Simulation summary

At the r2SCAN+rVV10 level, RbErTe4 [P4/nbm] shows a closest Te–Te contact distance of 2.80 angstrom, an Er–Te nearest-neighbor distance of 3.17 angstrom and a Rb–Te nearest-neighbor distance of 3.73 angstrom.

At the r2SCAN level, MnHC2O3 [P2_1/c] shows a H–O nearest-neighbor distance of 0.97 angstrom, a C–O nearest-neighbor distance of 1.25 angstrom and a Mn–O nearest-neighbor distance of 2.10 angstrom.

At the r2SCAN level, Co2P4RuW [P-6m2] shows a Co–P nearest-neighbor distance of 2.24 angstrom, a Ru–P nearest-neighbor distance of 2.41 angstrom and a W–P nearest-neighbor distance of 2.47 angstrom.

According to r2SCAN, CuMgRhY [F-43m] has a Mg–Cu nearest-neighbor distance of 2.86 angstrom, a Mg–Rh nearest-neighbor distance of 2.86 angstrom and an Y–Rh nearest-neighbor distance of 2.86 angstrom.

According to r2SCAN+rVV10, Cl6NbRb [C2/c] has a Nb–Cl nearest-neighbor distance of 2.36 angstrom and a Rb–Cl nearest-neighbor distance of 3.48 angstrom.

At the r2SCAN level, RhTaTi [C2/m] shows a Ti–Rh nearest-neighbor distance of 2.70 angstrom and a Ta–Rh nearest-neighbor distance of 2.72 angstrom.

According to r2SCAN, LiMgPdSn-type FeGaMnNi has a Fe–Ga nearest-neighbor distance of 2.51 angstrom and a Mn–Ni nearest-neighbor distance of 2.51 angstrom.

At the r2SCAN+rVV10 level, Au4Bi3Sb [Pm-3m] shows an Au–Bi nearest-neighbor distance of 2.90 angstrom and an Au–Sb nearest-neighbor distance of 2.90 angstrom.

According to r2SCAN+rVV10, HfBi4 [P4/mcc] has a closest Hf–Hf contact distance of 2.93 angstrom and a Hf–Bi nearest-neighbor distance of 3.07 angstrom.

According to r2SCAN, K2Li2PuO4 [C2/m] has a Li–O nearest-neighbor distance of 1.94 angstrom, a Pu–O nearest-neighbor distance of 2.21 angstrom and a K–O nearest-neighbor distance of 2.82 angstrom.

At the r2SCAN+rVV10 level, C9H12N2O3S [P-1] shows a H–O nearest-neighbor distance of 1.03 angstrom, a H–N nearest-neighbor distance of 1.04 angstrom, a C–H nearest-neighbor distance of 1.08 angstrom, a C–N nearest-neighbor distance of 1.16 angstrom, a C–O nearest-neighbor distance of 1.24 angstrom and a closest C–C contact distance of 1.39 angstrom.

At the r2SCAN level, LaYIn6 [P-6m2] shows a closest In–In contact distance of 3.13 angstrom, an Y–In nearest-neighbor distance of 3.29 angstrom and a La–In nearest-neighbor distance of 3.34 angstrom.

At the r2SCAN level, Pt6ScZn5 [Cmmm] shows a Pt–Zn nearest-neighbor distance of 2.65 angstrom and a Sc–Pt nearest-neighbor distance of 2.73 angstrom.

According to r2SCAN+U, GeNaO5U [C2/c] has a Ge–O nearest-neighbor distance of 1.75 angstrom, a U–O nearest-neighbor distance of 2.10 angstrom and a Na–O nearest-neighbor distance of 2.34 angstrom.

According to r2SCAN, MgMn3Rh4 [Pmmm] has a Mn–Rh nearest-neighbor distance of 2.61 angstrom and a Mg–Rh nearest-neighbor distance of 2.63 angstrom.

At the r2SCAN level, Ag3Ca4CsF12 [Im-3] shows a Ca–F nearest-neighbor distance of 2.26 angstrom, an Ag–F nearest-neighbor distance of 2.39 angstrom and a Cs–F nearest-neighbor distance of 3.07 angstrom.

At the r2SCAN+rVV10 level, KNI [P21/c] shows a closest N–N contact distance of 1.09 angstrom, a K–N nearest-neighbor distance of 3.01 angstrom and a K–I nearest-neighbor distance of 3.46 angstrom.

At the r2SCAN+U level, LiO7P2W [P2_1] shows a P–O nearest-neighbor distance of 1.51 angstrom, a Li–O nearest-neighbor distance of 1.97 angstrom and a W–O nearest-neighbor distance of 2.10 angstrom.

At the r2SCAN level, AcLuS3 [Cmcm] shows a Lu–S nearest-neighbor distance of 2.61 angstrom and an Ac–S nearest-neighbor distance of 2.95 angstrom.

At the r2SCAN level, CaO8P2Si [C2/m] shows a P–O nearest-neighbor distance of 1.50 angstrom, a Si–O nearest-neighbor distance of 1.72 angstrom and a Ca–O nearest-neighbor distance of 2.41 angstrom.

At the r2SCAN+U level, Ni2O6SbZn [R3] shows a Ni–O nearest-neighbor distance of 1.97 angstrom, a Sb–O nearest-neighbor distance of 1.97 angstrom and a Zn–O nearest-neighbor distance of 2.00 angstrom.

At the r2SCAN level, Co4GaTi3 [R-3m] shows a Ti–Co nearest-neighbor distance of 2.50 angstrom and a Co–Ga nearest-neighbor distance of 2.57 angstrom.

According to r2SCAN, AuGeSr2 [P2_1/m] has an Au–Ge nearest-neighbor distance of 2.73 angstrom and a Sr–Au nearest-neighbor distance of 3.19 angstrom.

At the r2SCAN level, Ga2GeRh2 [P-3m1] shows a Rh–Ge nearest-neighbor distance of 2.51 angstrom and a Rh–Ga nearest-neighbor distance of 2.52 angstrom.